First-principles data

Ta4Ru3Al (space group P4/mmm), (110) surface, 4.2 Å film by HSEsol → workfunction 4.45 eV
MnNbO4 (space group I-4m2), (100) facet, 7.8 Å slab by PBEsol → workfunction 5.41 eV
Ru (space group Fm-3m), (110) surface, 4.0 Å film by AM05 → workfunction 3.98 eV; vs experiment: Ru (hcp, P63/mmc): work function 4.7 eV
LaMnTiGe2 (space group I-4m2), (100) facet, 4.1 Å slab by PBEsol (remark: doubtful) → workfunction 3.46 eV
Ge2C (space group I41/amd), (110) facet, 11.0 Å slab by r2SCAN → workfunction 5.18 eV
Y2SnN (space group P63/mmc), (11-20) facet, 8.7 Å slab by vdW-DF3-opt2 → workfunction 3.24 eV
NaZrS2 (space group R-3m), (11-20) surface, 5.4 Å film by TM → workfunction 3.50 eV
LaRhGa, film, in (10-10) orientation,, ca. 12 Å thick, in the ordered crystal's own setting, outermost La sites occupied by Zr by HSE12s → workfunction 3.63 eV
VW8Mo4 (space group R-3m), (10-11) facet, 11.4 Å slab by r2SCAN → workfunction 4.07 eV
Fe3AlGe (space group R-3m), (10-11) surface, 8.4 Å film by HSE06 (remark: doubtful) → workfunction 4.33 eV
HfW2TiO8 (space group Immm), (001) facet, 3.4 Å slab by r2SCAN → workfunction 4.70 eV
La2Sc4Ge3O2 (space group I4/mmm), (101) facet, 12.6 Å slab by HSE12s → workfunction 2.67 eV